## LaPdIn (P-6m2)
DFT (r2SCAN) results
density: 7.851 g/cm³
mean distance to the nearest neighbour: 2.947 Å
lattice constant a: 4.742 Å
lattice constant c: 3.912 Å
mean distance from the In site to its 3 nearest neighbours: 2.738 Å

## monoclinic C20H12F2N4O4 (Cc)
rVV10 results
density: 1.653 g/cm³
mean distance to the nearest neighbour: 1.185 Å
lattice constant a: 10.16 Å
lattice constant b: 9.508 Å
lattice constant c: 17.32 Å
β of the conventional cell: 99.88 °

## monoclinic ZrPd3Ge2Si2 (Pm)
DFT-PBEsol results
density: 8.050 g/cm³
mean distance to the nearest neighbour: 2.518 Å
lattice constant a: 4.952 Å
lattice constant b: 4.025 Å
lattice constant c: 6.388 Å
β of the conventional cell: 97.54 °

## orthorhombic Ca2GeAs2 (Cmc2_1)
hybrid DFT (HSE06) results
density: 4.108 g/cm³
mean distance to the nearest neighbour: 2.694 Å
lattice constant a: 3.955 Å
lattice constant b: 19.49 Å
lattice constant c: 6.346 Å
mean distance from the As site to its first shell of neighbours: 2.524 Å

## rhombohedral MgCoSn2O6 (R3)
DFT (r2SCAN) results
density: 6.112 g/cm³
mean distance to the nearest neighbour: 2.038 Å
lattice constant a: 5.279 Å
lattice constant c: 14.07 Å
mean distance from the Co site to its 6 nearest neighbours: 2.147 Å

## Zn2Hg2SSe3 (R3m)
hybrid DFT (HSE06) results
density: 6.558 g/cm³
mean distance to the nearest neighbour: 2.493 Å
lattice constant a: 4.148 Å
lattice constant c: 40.84 Å
mean distance from the Zn site to its 4 nearest neighbours: 2.486 Å

## tetragonal FeMoSe4Cl (P4/nmm)
rVV10 results
density: 4.260 g/cm³
mean distance to the nearest neighbour: 2.315 Å
lattice constant a: 8.438 Å
lattice constant c: 5.509 Å
mean distance from the Se site to its 2 nearest neighbours: 2.403 Å

## orthorhombic CrPt3 (Pmmn)
DFT-PBEsol results
remark: not the ground state
density: 18.48 g/cm³
mean distance to the nearest neighbour: 2.704 Å
lattice constant a: 4.442 Å
lattice constant b: 5.446 Å
lattice constant c: 4.735 Å
mean distance from the Pt site to its 12 nearest neighbours: 2.727 Å